Simulation summary

Ba12InC18H4 in C2/m
functional: r²SCAN+rVV10
magnetic moment per atom: 0.00 Bohr magnetons per atom

Sc4CuYS8 in R3m
functional: DFT-r2SCAN
average atomic basin volume of yttrium from Bader analysis: 14.0 Å3
average atomic basin volume of copper from Bader analysis: 15.4 Å3
average atomic basin volume of scandium from Bader analysis: 10.6 Å3
average atomic basin volume of sulfur from Bader analysis: 29.2 Å3

ICl in P21/c
functional: r²SCAN+rVV10
energy spacing of the two uppermost valence bands: 0.00 eV

(pentafluorophenyl)silver(I) in Cmcm
functional: DFT-HSE06
theoretical direct gap Eg^dir: 4.53 eV
theoretical Eg (with SOC): 3.97 eV

ZnPd5Sb in P4/mmm
functional: DFT-r2SCAN
absolute value of eQV_zz/h at the antimony nucleus: 80.5 MHz
highest Sb NQR frequency: 24.2 MHz

galena (lead monosulfide)
functional: r²SCAN+SOC
valence-band spin splitting: 0.00 meV
valence-band spin-splitting strength αv: 0.00 eV Å
conduction-band spin splitting: 0.00 meV
k-linear conduction-band spin-splitting coefficient: 0.00 eV Å

Zr6CoCl15 in Im-3m
functional: DFT-r2SCAN
shear modulus G: 21.1 GPa
E: 52.2 GPa
Poisson coefficient: 0.24
volumetric mass density: 3.49 g/cm^3
bulk modulus (K): 33.0 GPa
elastic anisotropy (universal index): 0.45

Pt5ZrSb in P4/mmm
functional: DFT-r2SCAN
450 nm reflectance: 67 %
550 nm reflectance: 63 %
633 nm reflectance: 55 %
650 nm reflectance: 54 %

Rh6RuFe in P4/mmm, 99Ru Mössbauer resonance
functional: DFT-r2SCAN
isomer shift at Ru nuclei with respect to a metallic Ru absorber: -0.06 mm/s
signed quadrupole coupling constant (QCC) of Ru: 0.22 mm/s
zz component of the Ru electric-field-gradient tensor in its principal axis system: 2.83 ×10²¹ V/m²
ruthenium electric field gradient (EFG) asymmetry parameter: 0.00

In2Pt3NiLa2 in P3m1
functional: DFT-r2SCAN
La 5d partial density of states at the Fermi level per eV per La atom: 0.51
La 4f partial density of states at the Fermi level per eV per La atom: 0.076
Ni 3d partial density of states at the Fermi level per eV per Ni atom: 0.42
Pt 5d partial density of states at the Fermi level per eV per Pt atom: 0.16
In 5s partial density of states at the Fermi level per eV per In atom: 0.046
In 5p partial density of states at the Fermi level per eV per In atom: 0.58

Fe15Ti2Y2 in R-3m
functional: DFT-r2SCAN
Y 4d partial density of states at the Fermi level per eV per Y atom: 0.34
Ti 3d partial density of states at the Fermi level per eV per Ti atom: 0.48
Fe 3d partial density of states at the Fermi level per eV per Fe atom: 0.36

MnGdFrSe3 in Cmcm
functional: r²SCAN+rVV10
NN Mn–Se separation: 2.49 Å
NN Gd–Se separation: 2.90 Å
NN Fr–Se separation: 3.69 Å

Ca3YRh8 in R3m
functional: DFT-r2SCAN
Ca 3d partial density of states at the Fermi level per eV per Ca atom: 0.11
Y 4d partial density of states at the Fermi level per eV per Y atom: 0.20
Rh 4d partial density of states at the Fermi level per eV per Rh atom: 1.22

VAg3S4 in P-43m
functional: r²SCAN+SOC
split-off energy Δso: 0.073 eV
valence-band spin splitting: 0.00 meV
conduction-band spin splitting: 0.00 meV

L12 Pt3Mn
functional: DFT-r2SCAN
lightness (L*): 79
redness (a*): 3
CIE b*: -6
C*ab: 7

PdCo2Y3 in P4/mmm
functional: DFT-r2SCAN
volume per atom: 20.1 Å^3/atom

V4O3F9 in C2
functional: r²SCAN+U
volume per atom: 12.4 Å^3/atom

Zn4Pt3PdSr2 in P-4m2
functional: DFT-r2SCAN
C11: 133 GPa
C12: 57.2 GPa
C13: 91.1 GPa
C33: 136 GPa
C44: 33.2 GPa
C66: 25.2 GPa

PdCu2Cs2Br6 in C2/m
functional: r²SCAN+rVV10
zz component of the Cs electric-field-gradient tensor in its principal axis system: 4.07 ×10²¹ V/m²
cesium electric field gradient (EFG) asymmetry parameter: 0.16
absolute value of eQV_zz/h at the cesium nucleus: 0.337 MHz
highest Cs NQR frequency: 0.072 MHz
zz component of the Cu electric-field-gradient tensor in its principal axis system: 8.96 ×10²¹ V/m²
copper electric field gradient (EFG) asymmetry parameter: 0.18

IrCoMnV in Pmmm
functional: DFT-r2SCAN
N(EF): 0.48 per eV per atom

AgKCs2F6 in Fm-3m
functional: DFT-r2SCAN
5p orbital population per Cs atom (occupied states): 5.9
band center ε_5p − E_VBM of occupied Cs states: -5.65 eV
3p orbital population per K atom (occupied states): 6.0
band center ε_3p − E_VBM of occupied K states: -10.45 eV
4d orbital population per Ag atom (occupied states): 8.9
band center ε_4d − E_VBM of occupied Ag states: -3.48 eV

PuCuGeTe3 in P21/m
functional: r²SCAN+rVV10
3d orbital population per Cu atom (occupied states): 9.8
band center ε_3d − E_VBM of occupied Cu states: -2.62 eV
6d orbital population per Pu atom (occupied states): 2.2
5f orbital population per Pu atom (occupied states): 5.4
band center ε_5f − E_VBM of occupied Pu states: -1.12 eV
4s orbital population per Ge atom (occupied states): 1.9

BaGaAlO4 in C2
functional: DFT-r2SCAN
3p orbital population per Al atom (occupied states): 0.7
band center ε_3p − E_VBM of occupied Al states: -2.81 eV
2p orbital population per O atom (occupied states): 5.2
band center ε_2p − E_VBM of occupied O states: -1.67 eV

Mo3Mn8Ir in P3m1
functional: DFT-r2SCAN
4d orbital population per Mo atom (occupied states): 5.4
band center ε_4d − EF of occupied Mo states: -2.38 eV
3d orbital population per Mn atom (occupied states): 5.7
band center ε_3d − EF of occupied Mn states: -2.80 eV
5d orbital population per Ir atom (occupied states): 8.0
band center ε_5d − EF of occupied Ir states: -3.32 eV